First-principles data

1. GaAlSb2 [P-4m2], Er on Al's site, an ordered alloy: DD-RSH-CAM nearest-neighbour distance dNN of Er (neighbour: Sb), charge 0 2.91 Å, distance of the Er atom from the lattice site, charge 0 0.03 Å